[MS1] AlB2-type zirconium diboride, B-site Ga (Ga_{B}), site fraction 1/16 (remark: doubtful: it includes the strain energy of another functional's geometry): ΔE_sub = 2.66 eV
[PBEsol] intermetallic Ta₂TiVFe₂ [C2/m, monoclinic]: density of states within about 0.4 eV of the Fermi energy = 1.099 states/eV per atom, modulus of rigidity (Hill average) = 87.93 GPa, Young's modulus E in the Hill approximation = 233.7 GPa, ΔH_mix relative to TaVFe (Imma) and TaTiFe (Imma) = 10.31 meV/atom, νH = 0.329, polycrystalline longitudinal elastic wave velocity vl = 5.488 km s⁻¹
[HSE06] (101̄0)-oriented intermetallic Mg₃Ir₂PtIn₃ surface [P6̄2m, hexagonal], thickness t = 19.7 Å: density of states within about 0.2 eV of the Fermi energy = 0.327 states/eV per atom
[LDA] BeLa₃CrS₇ (beryllium lanthanum chromium sulfide) [P6₃, hexagonal] (remark: not the ground state): calculated largest gap near EF = 0.352 eV, calculated HOMO-LUMO energy gap ΔEHL = 0.352 eV
[HSE06] intermetallic Mg₄Ag₂Cu [R3̄m, rhombohedral], Mg-site Ca (Ca_{Mg}) (11-fold site), site fraction 1/16: ΔE_sub = 0.12 eV
[HSE06] Pb4CdSe3Te2 [C2/m]: calculated band gap = 0.99 eV
[HSE06] Hf5Co4Zn [P4/mmm]: density of states within about 0.2 eV of the Fermi energy = 0.302 states/eV per atom, spin polarization near EF = 70.14 %, maximum atom-resolved spin moment = 1.672 Bohr magnetons
[r²SCAN] Pt₂B (platinum boride) [P6₃/mmc, hexagonal], Pt-site In (In_{Pt}), site fraction 1/16: density of states within about 0.4 eV of the Fermi energy = 0.381 states/eV per atom